Simulation summary

Task: estimate the GGA-PBE result for a two-dimensional crystal of Al3In2GaSe6 (remark: doubtful).
Answer: ionisation energy 5.82 eV

Task: estimate the GGA-PBE result for the (11-20) surface of ilmenite CdSnO3 [R-3] (8.2 Å film).
Answer: ionisation energy 6.78 eV